Within linear response in r2SCAN, hexagonal Mg₂La (space group P6₃/mmc) is found to have an electron-phonon coupling λ in r2SCAN of 0.83.
Within linear response in r2SCAN, orthorhombic NbHfSi (space group Pnma) is found to have an electron-phonon coupling λ in r2SCAN of 0.32.
Within linear response in r2SCAN, Nb2W (space group Cmme) is found to have an electron-phonon coupling λ in r2SCAN of 0.97.
Within linear response in r2SCAN, La2AcIn (space group P4/mmm) is found to have an electron-phonon coupling λ in r2SCAN of 2.36.
tetragonal SrLi₂Ge₂ (space group I4/mmm) was studied in linear response in r2SCAN, where its electron-phonon coupling λ in r2SCAN equals 0.32.
tetragonal Ga₂Ru₂LaB (space group P4/mmm) was studied in linear response in r2SCAN, where its electron-phonon coupling λ in r2SCAN equals 0.16.
Within linear response in r2SCAN, trigonal Mo₂TiScC₄ (space group P3̄m1) is found to have an electron-phonon coupling λ in r2SCAN of 1.35.